DFT results

compound	symmetry	method	incompressibility [GPa]	experimental value
rock-salt SnSb	Fm-3m	DFT (PBE)	51	-
fcc Ir	Fm-3m	DFT (PBE)	351	bulk modulus = 371 GPa (polycrystal, 298 K)
ZrSSe	P3m1	rev-vdW-DF2	35	-
BaSrTi2O6	Fm-3m	SevenNet-0 (machine-learned potential)	163	-